DFT results

Si, Sb–Cl complex (Sb_Si–Clᵢ), μ_tot(q = +1) = 1 μB, μ_tot(q = 0) = 0 μB, q = 0 in a metastable atomic configuration by r2SCAN (remark: one charge is never the lowest (negative U); the pair isn't bound at some charges; one vibration describes it poorly; from an extrapolated curve; such barriers missed their lab check, and real ones can be far lower) => classical capture barrier from the configuration-coordinate curves (electron capture at charge +1) 0.06 eV, Marcus capture barrier (electron capture at charge +1) 0.00 eV, Marcus capture barrier (hole capture at charge 0) 0.12 eV
baddeleyite-type HfO₂, Nb–vacancy complex (Nb_Hf–V_O), O site type: 4 × Hf at mean 2.20 Å, spin polarization 1 μB at q = -2 and 2 μB at q = -3, metastable minimum used for q = -3 by DD-r2SCAN (remark: such barriers missed their lab check, and real ones can be far lower) => classical capture barrier from the configuration-coordinate curves (electron capture at charge -2) 0.07 eV